Task: estimate the optB88-vdW//rev-vdW-DF2 result for the reaction dmpd* + O* → CH3C(CH)CHC(CH2)CH3* + OH* on Ru(10-15) (dmpd: 2,4-dimethylpentadienyl) (remark: not checked against measurements).
Answer: ΔEr (each adsorbed species calculated separately) 0.90 eV

Q: What does r2SCAN+rVV10 give for an unsupported (100) nanosheet comprising 6 cationic layers of antipolar Pbca-ZrO₂ (indexed on a 10.1 × 5.3 × 5.1 Å cell, with 1 × (O added as a peroxide) on each face per 27 Å² cell) (remark: not checked against measurements)?
A: The in-plane cation–anion polar displacement magnitude δ∥ at the film center is 0.065 Å and the magnitude of the out-of-plane cation off-centering relative to the anions at the slab center is 0.000 Å.

Q: What does PBEsol (partly with r2SCAN force constants) + T-matrix and Boltzmann transport give for Alᵢ in β-Si₃N₄ (No. 176) (charge +3, no free-carrier scattering, 1e20 defects/cm³) (remark: the same calculation in r2SCAN missed its lab check on dopants that give free carriers; the defect's scattering is probably a little low; this method makes the pure crystal's conductivity far too high)?
A: The avg. phonon-defect scattering rate (ΔIFC only, f = 2 THz) is 0.64 ns⁻¹, the avg. phonon-defect scattering rate (ΔIFC only, f = 3 THz) is 5.3 ns⁻¹, the avg. phonon-defect scattering rate (ΔIFC only, f = 4 THz) is 8.2 ns⁻¹, the avg. phonon-defect scattering rate (ΔIFC only, f = 6 THz) is 100 ns⁻¹, the avg. phonon-defect scattering rate (ΔIFC only, f = 8 THz) is 100 ns⁻¹ and the avg. phonon-defect scattering rate (ΔIFC only, f = 12 THz) is 110 ns⁻¹.

Task: estimate the DD-r2SCAN result for a vanadium-for-hafnium substitution in m-HfO₂ (net spin 0 μB at charge +1 and 1 μB at charge 0) (remark: the host also self-traps holes; such values missed their lab check).
Answer: emission linewidth at 0 K for hole capture by the 0 charge state 0.45 eV